Compound; Symmetry; experiment; Method; Result
Li6NH3; C2/c; -; PBE; "crystal density 0.92 g/cm³; cohesive energy of the solid 2.51 eV per atom"
GdLuCu2Se4; Pc; -; r2SCAN+rVV10; "crystal density 7.81 g/cm³; formation energy with respect to competing phases 22 meV/atom; cohesive energy of the solid 4.87 eV per atom"
LiCuFeF6; P42nm; -; r2SCAN; "crystal density 4.02 g/cm³; formation energy with respect to competing phases 15 meV/atom; cohesive energy of the solid 4.18 eV per atom"
alpha′-NaV2O5; -; NaV2O5 (α', Pmn21): density 3.42 g/cm³ (directly measured density); r2SCAN+rVV10; "crystal density 3.62 g/cm³; formation energy with respect to competing phases -20 meV/atom; cohesive energy of the solid 5.76 eV per atom"
Gd2OSe2; Pnma; -; r2SCAN+rVV10; "crystal density 7.25 g/cm³; formation energy with respect to competing phases 7 meV/atom; cohesive energy of the solid 6.14 eV per atom"
ThGeI6; P-31c; -; r2SCAN+rVV10; "crystal density 5.43 g/cm³; formation energy with respect to competing phases 57 meV/atom; cohesive energy of the solid 3.32 eV per atom"
Ni4O5; C2/m; -; r2SCAN+U; "crystal density 5.92 g/cm³; electronic DOS g(EF) 0.224 per eV per atom"
Ba2FeO4; P21/c; -; r2SCAN+U; "crystal density 5.51 g/cm³; formation energy with respect to competing phases 25 meV/atom"